{"compound": "Sr2Ca3Bi2O2", "space_group": "P-4m2, no. 115", "method": "DFT-LDA", "remark": "doubtful: it includes the strain energy of another functional's geometry", "ΔE_mix vs. P4/mmm Sr5Bi2O2 and P4/mmm Ca5Bi2O2 [meV atom⁻¹]": 12.17}
{"compound": "Sr3Ca2Bi2O2", "space_group": "P-4m2, no. 115", "method": "DFT (PBEsol)", "remark": "doubtful: the cell and its end members may not have kept one structure", "ΔE_mix vs. P4/mmm Sr5Bi2O2 and P4/mmm Ca5Bi2O2 [meV atom⁻¹]": 30.55}